DFT results

Q: What does HSE06-D3(BJ)//r2SCAN+rVV10 give for the reaction [C6H6N]* + Hf(OiPr)4 → OiPr* + [C6H6N]Hf(OiPr)3 (Hf(OiPr)4 = tetraisopropoxohafnium) at a full inhibitor layer of aniline (bound by aniline + OH* → C6H6N* + H2O; 4.2 per nm²) on a-HfO2 with a surface OH coverage of 6.7 per nm² (1.19 nm² surface unit cell) (remark: not checked against measurements; one patch of a glass that a learned potential made; the separated products may be too high)?
A: The ΔE_rxn (separated reactants → separated products) is 0.74 eV.

Q: What does transition-state theory on optB88-vdW//r2SCAN+rVV10 give for bis(ethylcyclopentadienyl)ruthenium adsorbed on a full inhibitor layer of aniline (bound by aniline → C6H6N* + ½ H2; 3.5 per nm²) on W(110), with half a layer of O in threefold hollows (2×1) (1.70 nm² cell, gas at 10 Pa) (remark: not checked against measurements; with estimated vibrations)?
A: The log10 θ_mol,eq (fractional, non-reactive) at 250 °C is -8.8.